Calculated properties

## Ba3GaO (space group Pm-3m)
WC results
ν_VRH: 0.296
polycrystalline longitudinal sound velocity: 3.444 km s⁻¹
polycrystalline transverse sound velocity: 1.853 km s⁻¹
Debye temperature from elastic constants: 196.5 K

## cubic CeCs2I6 (space group Fm-3m, No. 225)
r2SCAN meta-GGA results
ν_VRH: 0.282
polycrystalline longitudinal sound velocity: 1.875 km s⁻¹
polycrystalline transverse sound velocity: 1.034 km s⁻¹
Debye temperature from elastic constants: 94.11 K

## Ni3CuO (space group Pm-3m)
r2SCAN meta-GGA results
ν_VRH: 0.389
polycrystalline longitudinal sound velocity: 5.645 km s⁻¹
polycrystalline transverse sound velocity: 2.408 km s⁻¹
Debye temperature from elastic constants: 370.3 K

## Cs2PdH6 (space group Fm-3m), on the lattice of Rb2PdH6
DFT-LDA results
ν_VRH: 0.444
polycrystalline longitudinal sound velocity: 2.847 km s⁻¹
polycrystalline transverse sound velocity: 0.905 km s⁻¹
Debye temperature from elastic constants: 122.6 K

## orthorhombic Pt2PdBaO6 (space group Cmmm, No. 65), lattice fixed to that of SrPdPt2O6
r2SCAN meta-GGA results
remark: doubtful: two programs disagree under PBEsol
ν_VRH: 0.407
polycrystalline longitudinal sound velocity: 5.404 km s⁻¹

## cubic InNaCs2Br6 (space group Fm-3m, No. 225)
r2SCAN meta-GGA results
ν_VRH: 0.262
polycrystalline longitudinal sound velocity: 2.813 km s⁻¹
polycrystalline transverse sound velocity: 1.598 km s⁻¹
Debye temperature from elastic constants: 161.9 K

## cubic AlLiC4N4 (space group P-43m, No. 215)
WC results
ν_VRH: 0.445
polycrystalline longitudinal sound velocity: 5.197 km s⁻¹
polycrystalline transverse sound velocity: 1.638 km s⁻¹
Debye temperature from elastic constants: 200.2 K

## cubic AgRh7 (space group Fm-3m, No. 225)
BEEF-vdW results
ν_VRH: 0.281
polycrystalline longitudinal sound velocity: 5.456 km s⁻¹
polycrystalline transverse sound velocity: 3.010 km s⁻¹
Debye temperature from elastic constants: 407.3 K

## orthorhombic carbon ditelluride (CTe2) (space group Cmce, No. 64), external pressure of 4 GPa
HSE06+D3(BJ) results
remark: doubtful
ν_VRH: 0.154

## tetragonal Pt2MoCrTi4 (space group P4/mmm, No. 123), lattice fixed to that of Ti4CrMoCo2
r2SCAN meta-GGA results
ν_VRH: 0.367
polycrystalline longitudinal sound velocity: 5.613 km s⁻¹
polycrystalline transverse sound velocity: 2.571 km s⁻¹
Debye temperature from elastic constants: 355.1 K

## cubic neon (Ne) (space group Fm-3m, No. 225)
DFT-LDA results
ν_VRH: 0.322

## cubic CuPt4Ti (space group F-43m, No. 216), lattice fixed to that of TiCo4Cu
DFT (PBEsol) results
ν_VRH: 0.365
polycrystalline longitudinal sound velocity: 7.581 km s⁻¹
polycrystalline transverse sound velocity: 3.496 km s⁻¹
Debye temperature from elastic constants: 520.2 K

## MgNbRuAl (space group F-43m)
r2SCAN meta-GGA results
ν_VRH: 0.303
polycrystalline longitudinal sound velocity: 6.358 km s⁻¹
polycrystalline transverse sound velocity: 3.382 km s⁻¹
Debye temperature from elastic constants: 451.7 K

## hexagonal CuCsSe (space group P6_3/mmc, No. 194), lattice fixed to that of TlCuSe
DFT (PBEsol) results
remark: doubtful
ν_VRH: 0.316

## cubic Al12Cr (space group Im-3, No. 204)
DFT (PBEsol) results
ν_VRH: 0.239
polycrystalline longitudinal sound velocity: 7.604 km s⁻¹
polycrystalline transverse sound velocity: 4.455 km s⁻¹
Debye temperature from elastic constants: 584.1 K

## cubic barium titanium sulfide (BaTiS3) (space group Pm-3m, No. 221)
DFT (PBEsol) results
ν_VRH: 0.284
polycrystalline longitudinal sound velocity: 5.618 km s⁻¹
polycrystalline transverse sound velocity: 3.083 km s⁻¹
Debye temperature from elastic constants: 367.9 K

## B20 AlPt
r2SCAN meta-GGA results
ν_VRH: 0.320
polycrystalline longitudinal sound velocity: 4.980 km s⁻¹
polycrystalline transverse sound velocity: 2.561 km s⁻¹
Debye temperature from elastic constants: 350.1 K

## hexagonal Au2V (space group P6/mmm, No. 191), lattice fixed to that of NbAu2
DFT (PBEsol) results
ν_VRH: 0.381
polycrystalline longitudinal sound velocity: 3.638 km s⁻¹
polycrystalline transverse sound velocity: 1.593 km s⁻¹
Debye temperature from elastic constants: 208.3 K

## Ba2TiMoO6 (space group Fm-3m)
DFT (PBEsol) results
ν_VRH: 0.257
polycrystalline longitudinal sound velocity: 7.008 km s⁻¹
polycrystalline transverse sound velocity: 4.009 km s⁻¹
Debye temperature from elastic constants: 568.0 K

## α-cristobalite germanium dioxide (space group P4_12_12, No. 92)
r2SCAN meta-GGA results
remark: doubtful: two programs disagree under PBEsol
ν_VRH: 0.056
experimental value: GeO2 (amorphous): Poisson's ratio 0.21

## cubic IrRuGa2 (space group Fm-3m, No. 225)
DFT (PBEsol) results
ν_VRH: 0.308
polycrystalline longitudinal sound velocity: 5.354 km s⁻¹
polycrystalline transverse sound velocity: 2.822 km s⁻¹
Debye temperature from elastic constants: 394.3 K

## cubic SnSc4Te3 (space group Pm-3m, No. 221), lattice fixed to that of Sc4GeTe3
r2SCAN meta-GGA results
ν_VRH: 0.276
polycrystalline longitudinal sound velocity: 4.899 km s⁻¹
polycrystalline transverse sound velocity: 2.726 km s⁻¹
Debye temperature from elastic constants: 311.6 K

## cubic Rh3NbB (space group Pm-3m, No. 221)
r2SCAN meta-GGA results
ν_VRH: 0.396
polycrystalline longitudinal sound velocity: 5.687 km s⁻¹
polycrystalline transverse sound velocity: 2.360 km s⁻¹
Debye temperature from elastic constants: 333.6 K

## cubic silicon tetrafluoride (SiF4) (space group I-43m, No. 217)
r²SCAN+D3(BJ) results
ν_VRH: 0.295